Within HISS, InAl3P3As (Pmm2) (+1.5% biaxial strain in the (001) plane, other dimensions held) is found to have a calculated E_g (direct) of 2.522 eV.

Within PET-OMat-S+D3(BJ) (machine-learned potential), trigonal TiSnS4 (P3m1) (-2% biaxial strain in the (0001) plane) is found to have a strain energy of 8.663 meV atom⁻¹ and an average in-plane normal stress (+ tensile, − compressive) of -3.437 GPa.

Within PBEsol, trigonal Pd2Tl3 (P-3m1) (-2.4% biaxial strain in the (10-10) plane) is found to have a volume per atom of 21 Å³ per atom.

Within PET-OMAD-S (machine-learned potential), rhombohedral Cd2Mg4S5Se (R3m) is found to have a volume per atom of 24 Å³ per atom.

Within HSE06, rhombohedral CdNiC2O6 (R-3) (-2% biaxial strain in the (0001) plane) is found to have a volume per atom of 10 Å³ per atom.

Within r2SCAN, cubic Pd3Ag (Pm-3m) (-2.25% biaxial strain in the (001) plane) is found to have a density ρ of 11.66 g/cm^3, an average nearest-neighbor distance of 2.731 Å, a shortest Ag nearest-neighbour distance of 2.731 Å, a maximum first-shell Ag–neighbour separation r_max of 2.808 Å and an out-of-plane strain normal to (001) of 3.151 %.

Within LDA, cubic NbW3 (Fm-3m) is found to have a volume per atom of 16 Å³ per atom.

Within LDA, tetragonal RuNi2Ge3 (P4/mmm) is found to have a calculated E_gap of 0.0 eV.

Within PBEsol, Y4AsBiSb2 (Cmmm) is found to have a volume per atom of 28 Å³ per atom.

Within r2SCAN-L, TiAuGa (F-43m) (on the lattice of HfAuGa) is found to have a calculated E_g (direct) of 0.846 eV.

orthorhombic BaSr2CaO4 (Cmmm) was studied in HSE06+BSE, where its refractive index at 589 nm including excitonic effects equals 2.100.

Within GFN1-xTB (tight binding), rhombohedral Ti4ZrV3C4 (R3m) (remark: doubtful: it relaxed to a cell whose proportions differ from the given one's by over 8%) is found to have a volume per atom of 12 Å³ per atom.